1. Ruddlesden-Popper dibarium stannate, (100) slab, 4.2 Å film: hybrid DFT (HSE06) ionization potential 5.05 eV
2. Cu2CrS4 (space group P-42m, No. 111), nanosheet, 2 layers: DFT (LDA) ionization potential 5.68 eV